DFT results

Crystal & Symmetry & Case & Functional & Calculated widest gap near the Fermi level [eV] & Calculated gap between filled and empty levels [eV] \\
\hline
CdHg2STe2 & C2 & neutral Te vacancy, 24-atom cell & HSE06 & 2.078 & 2.078 \\
Pb3SSe2 & C2/c & - & HSE06 & 0.859 & 0.859 \\